## LaOH (space group F-43m, no. 216)
RPA@r2SCAN results
remark: doubtful: it includes the strain energy of another functional's geometry
formation energy per atom: -2.32 eV/atom

## ordered GaP0.75As0.25 (space group I-42m, no. 121)
PBEsol results
formation energy per atom: -0.38 eV/atom

## IrRh3 (space group Pm-3m, no. 221)
LDA results
formation energy per atom: -0.01 eV/atom

## Zr3SiP (space group Cmcm)
optB86b-vdW results
remark: doubtful: it includes the strain energy of another functional's geometry
formation energy per atom: -0.97 eV/atom